DFT results

[RPBE] FeB-type TiSi(010)/3.1 O atoms per nm²/FeB-type TiSi(010) junction, bottom-up layer sequence, 0° between close-packed rows (remark: the same calculation in r2SCAN missed its lab check; an idealized interface; the parted faces rebuild; a lower structure may exist): work of separation at the weakest cut = 2.16 J m-2
[HSE06 ΔSCF on r2SCAN geometries] monoclinic HfO2 (space group P2_1/c), O vacancy adjacent to a N dopant on an O site, charge +3, on the O site with 3 Hf at 2.04 to 2.14 Å, atom: Hf with 5 O at 2.06 to 2.16 Å and 1 N at 2.15 Å, 2.2 Å from the defect (remark: such values missed their lab check, which had only other elements; the frozen core may make Hf's shifts 10 to 20% too large): Hf 4f XPS chemical shift relative to the defect-free host = 0.51 eV
[r²SCAN] Nb (space group Im-3m), O_{i} migration, rate-limiting transition state for 3D diffusion, O adjacent to 4 Nb: d_min(O-Nb) = 2.06 Å, distance from O to the nearest ideal Nb lattice site = 1.86 Å, O hop length = 1.66 Å
[transition-state theory on HSE06-D3(BJ)//r2SCAN+rVV10] SiO2(101) surface in the α-cristobalite phase with a silanol number of 4.9 OH/nm² (single silanols), etch step (*O)2TiF2 + HF(g) + H2O(g) → (*O)TiF3 + *OH + H2O(g) (HF breaking the Ti-O back bond, with H2O as the proton's relay; once the site has reacted with 1 HF; Ti in place of the reacting Si atom; the site also has a dative bond to *OH), lateral cell size: 1.63 nm² (remark: r2SCAN+rVV10 missed its lab check on barriers; the products lie above the transition state): base-10 logarithm of the first-order rate constant in s⁻¹ for reaction of the adsorbed reactant at 25 °C = 2.0, base-10 logarithm of the first-order rate constant in s⁻¹ for reaction of the adsorbed reactant at 250 °C = 7.1, base-10 logarithm of the first-order rate constant in s⁻¹ for reaction of the adsorbed reactant at 600 °C = 9.8
[GGA-PBEsol] Ag monomer at an A step, the kind with square microfacets, on Ag(111) (remark: the same calculation in r2SCAN+rVV10 missed its lab check on metal adatoms): adsorption energy of the adatom attached to the step from the lower terrace, free-atom reference (negative = bound) = -2.854 eV
[DD-PBE0 on HSE06 geometries] wurtzite GaN (space group P6_3mc), Fe dopant on a Ga site, charge -1, spin 2, about Cs symmetry, nucleus: Ga with 4 N at 1.90 to 1.96 Å, 3.18 Å from the atom with the most spin, mean of 2 alike: nuclear quadrupole coupling constant (NQCC) of gallium-69 = -12.8 MHz, site spin magnetisation (Voronoi-cell integration) = 0.007 electrons
[RPBE//rev-vdW-DF2] layer of adsorbed PF3 on silicon-terminated NiSi2 (111), periodic surface cell of 1.15 square nanometres (remark: not checked against measurements; at best metastable in rev-vdW-DF2): average chemisorption or physisorption energy per adsorbate at 0.9 per nm², negative if bound = 0.41 eV
[r2SCAN+rVV10] Y in place of Zr paired with a vacancy of O at the 180° domain wall on (100) in polar orthorhombic (Pca21) ZrO2, with the tetragonal pattern reversed and the polar layers in register, charge +1, defect at (0, 0, 0) and (-0.25, -0.25, 0.25) of the non-polar parent's cell, 3-fold O site, one defect per 51 Å² of wall (remark: not checked against measurements; uncorrected for its images' field, which can attract the wall): magnitude of the energy change of the defect from one domain to the other = 0.005 eV
[HSE06 ΔSCF on r2SCAN+rVV10 geometries] β-Si3N4(0001) surface with 6.0 OH and 6.0 NH groups per nm², C atom (in C8H25HfN4; bonded to 3 H and N; C-N 1.48 Å; one of 2 alike) of reacted Hf(NMe2)4 (turned into C8H25HfN4 (with H from the slab, on O)), θ = 0.67 nm⁻² (remark: not checked against measurements; the surface is metastable, as it has a lower form; other products may be lower): C 1s core-electron binding energy shift (ΔCEBE) relative to C coordinated by 3 H and one N in the free TDMAH molecule = 0.60 eV
[RPBE] Cu self-diffusion along the Σ17 (410)[001] symmetric tilt grain boundary in fcc Cu (remark: the same calculation in r2SCAN missed its lab check; may depend on the cell's width): self-interstitial migration barrier along [1-40] (Cu) = 2.32 eV
[transition-state theory on HSE06-D3(BJ)//r2SCAN+rVV10] H-passivated Si(100)-2×1 with each dimer atom bonded to one H, reaction Si-H* + Ru(tmm)(CO)3 → Si-Ru(CO)3(tmm·H)* (Ru(tmm)(CO)3 = tricarbonyl(trimethylenemethane)ruthenium), supercell area 1.18 nm², p_gas = 10 Pa (remark: r2SCAN+rVV10 missed its lab check on sticking probabilities; from a constrained structure, not a true saddle; with estimated vibrations): activation energy of the reaction from the adsorbed state, from the local Arrhenius slope at 250 °C = 1.52 eV, log10 of the rate constant from the adsorbed state in s⁻¹ at 250 °C = -0.9, log10 of the back-reaction rate constant in s⁻¹ at 250 °C = -3.8, log10 of the forward rate per site in s⁻¹ at 250 °C, ignoring the reverse reaction = -9.9
[PBEsol ΔSCF on r2SCAN geometries] amorphous HfO2 layer between (001)-oriented TaN electrodes with an additional 4.8 oxygen atoms per square nanometre, Ta atom (bonded to 2 O at 1.91 to 2.06 Å and 4 N at 2.07 to 2.36 Å; 0.7 Å outside the electrode's outer plane) in a stack (remark: atoms' shifts narrowly missed their lab check; one small model of the interface; the stack has a lower, rebuilt form): Ta 4f chemical shift with respect to TaF5 vapour (solid's binding energy from the Fermi level, vapour's from the vacuum level) = -10.21 eV, relative Ta 4f binding energy (mean line inside the electrode set to zero) = 1.18 eV, initial-state shift ΔE_B of the Ta 4f level relative to its mean in the interior of the electrode = 1.02 eV, core-hole screening contribution to the Ta 4f binding energy shift from the average line position inside the electrode = 0.16 eV
[r2SCAN+rVV10] clean α-Al2O3(0001), surface Al atom (bonded to 3 O, and to O of the adsorbate; 0.5 Å above the adsorbate-free surface's top heavy atom) beside reacted EtCOOH (split into C3H5O2 (on Al) and H (on O)), θ = 0.73 nm⁻² (remark: other products may be lower): smallest bonded Al–O distance = 1.71 Å, largest bonded Al–O distance = 1.83 Å, r(Al_surf–O_ads) = 1.79 Å
[HSE] V_O+2H complex in a-GaZnO (Ga:Zn = 2:1), 3 sites averaged, 3 Ga around the site (remark: a learned potential made the glass; not checked against measurements; the RPA puts such levels lower in energy): (+2/0) defect level below the bottom of the conduction band = 0.29 eV
[GGA-PBEsol] wz-Al0.67Sc0.33N:Mg,Hf with 2.08% Mg and 2.08% Hf as percentages of all cation sites, zero external stress, random alloy modelled by one Al30Sc16HfMgN48 SQS (remark: the same calculation in r2SCAN+rVV10 missed its lab check): k_t^2 = 26.1 %
[LAK on r2SCAN geometries] indium zinc oxide (amorphous, 1 In per 5 Zn), Zn atom (neighbours O at 1.89, 1.92 and 1.96 Å; nearest metal Zn at 2.75 Å; 1.67 Å from the defect) at an O vacancy (charge +1; the missing O was bonded to 1 In and 3 Zn; nearest metals Zn at 1.3 Å, Zn at 1.7 Å, Zn at 2.3 Å, In at 2.6 Å and Zn at 3.3 Å) (remark: not checked against measurements; a learned potential made the glass; it may ionize in a larger cell; the isotropic part lacks core polarization; this form is never the stable one in HSE06): ⁶⁷Zn Fermi contact coupling constant = 191 MHz, smallest-magnitude principal component of the zinc-67 hyperfine interaction = 180 MHz, ⁶⁷Zn hyperfine principal value (intermediate in magnitude) = 181 MHz, ⁶⁷Zn hyperfine coupling A_zz (largest-magnitude principal value) = 213 MHz